Compound & Symmetry & Case & Method & Remark & Result \\
\hline
the gas-phase reaction InHEt2 → InHEt + Et & - & - & a collision-limit estimate on ωB97M(2)//PBE0-D3(BJ) & not checked against measurements & log10 of an upper bound on the high-pressure rate constant in s⁻¹ (200 °C) -7.7; log10 of an upper bound on the high-pressure rate constant in s⁻¹ (300 °C) -2.9; log10 of an upper bound on the high-pressure rate constant in s⁻¹ (400 °C) 0.5 \\
TiO$_{2}$/HfO$_{2}$ superlattice (rutile phase, (110) stacking) & - & cation planes per layer: 3 and 1 alternating, stress: 0, space group: Pm, axes: ideal rutile cell, a ≤ b & DFT-LDA & not checked against measurements; the rutile cell can't hold a distortion that may lower it; its symmetry isn't settled; undoped rutile TiO2 comes out much too soft & mean polar displacement of Ti along a 0.031 Å; mean polar displacement of Ti along b 0.031 Å; mean polar displacement of Ti along c 0.018 Å \\
adsorbate-free Rh(111) & - & surface Rh atom (bonded to 9 Rh, and to 2 C of the adsorbate; 0.2 Å above the adsorbate-free surface's top heavy atom) beside intact adsorbed C2H4, surface coverage 1.01 nm⁻² & r2SCAN on r2SCAN+rVV10 geometries & - & Bader charge of Rh (ground state) 0.06 e; Bader charge of Rh (with the core hole, counting its charge) -0.06 e \\
C–Cu pair (neutral atoms, isolated) & - & lowest-lying state found, measured from the free-atom dissociation limit & scalar-relativistic LDA & not checked against measurements & interaction energy (1.5 Å apart) -2.896 eV \\
gaseous MoFCl2 & - & name: dichlorofluoromolybdenum & r2SCAN-D4//ωB97X-D3(BJ) & not checked against measurements & vertical ionization energy 9.11 eV; adiabatic ionization energy 8.88 eV; vertical electron affinity 1.22 eV; adiabatic electron affinity 1.99 eV; anion vertical detachment energy 2.76 eV \\
Cl-terminated Si(100)-(2×1) (one Cl per dimer atom) & - & C atom (in CH3; bonded to 3 H, and to Si of the surface) of reacted AlMe3 (split into C2H6AlCl (with Cl from the slab, with no bond to the surface) and CH3 (on Si)), surface coverage 0.85 nm⁻² & r2SCAN+rVV10 & other products may be lower & bond length C-H 1.09 Å; bond length C-Si (to the surface) 1.88 Å; height above the adsorbate-free surface's top heavy atom -0.1 Å \\
CH$_{2}$ICHO(ads) on Ru(0001) & - & - & detailed balance with unit sticking on optB88-vdW//rev-vdW-DF2 & the same calculation in rev-vdW-DF2 missed its lab check on binding energies; some starts fell apart, so it may be short-lived & log10 of the desorption rate constant in s⁻¹ (200 °C) -3.1; log10 of the desorption rate constant in s⁻¹ (300 °C) 0.6; log10 of the desorption rate constant in s⁻¹ (400 °C) 3.2 \\
fluorosilicate glass (SiOF) with 7% F (modelled as Si36F8O68) & - & one HF molecule & transition-state theory on r2SCAN+rVV10 & not checked against measurements; the glass is a bond-switching model; may hold only below about 10^4 Pa; uncertain by an order of magnitude or more; a real film may be far more permeable; in some cells the gas only turns or shifts at the saddle & log10 of the permeability in mol/(m s Pa) (dilute gas, 25 °C, median over 5 cells) -13.5 \\
polar orthorhombic (Pca21) ZrO2 & - & (111) film at 0% biaxial strain, uniform polarization reversal with oxygen crossing the cation planes, through Pbcm & r2SCAN+rVV10 & not checked against measurements & switching barrier 133.0 meV per formula unit; spontaneous polarization (half the charge switched along c) 66.4 μC/cm²; spontaneous polarization (normal to the film) 38.7 μC/cm² \\
Ti at the bcc Mo Σ5(001) twist boundary & - & 1.01 at/nm² of solute & RPBE & the same calculation in r2SCAN missed its lab check; the solute's site lies off the boundary plane & segregation energy from its most stable site in bulk Mo (negative if bound) (most stable site) 0.12 eV \\
aluminum (110) surface, bare before adsorption, with 6.7 × 10¹⁴ S atoms/cm² adsorbed & - & 0.90 nm² surface cell & r2SCAN+rVV10 & a rebuilt layer, which a real surface needn't reach; from a provisional projection & mean ICOHP of the intact back bonds to Al before the modification (surface Al bonded to 1 S of the added atoms) -2.03 eV; mean ICOHP of the intact back bonds to Al after the modification (surface Al bonded to 1 S of the added atoms) -1.81 eV \\
alpha-Si3N4 & P31c & Pd on Si's site, on the 6c site with 4 N neighbours at a mean 1.74 Å & HSE & - & distance from the Pd atom to its nearest neighbour, N (charge +1) 1.84 Å; displacement of the Pd atom from the lattice site (charge +1) 0.33 Å; distance from the Pd atom to its nearest neighbour, N (charge 0) 1.89 Å; displacement of the Pd atom from the lattice site (charge 0) 0.31 Å; distance from the Pd atom to its nearest neighbour, N (charge -1) 1.95 Å; displacement of the Pd atom from the lattice site (charge -1) 0.36 Å \\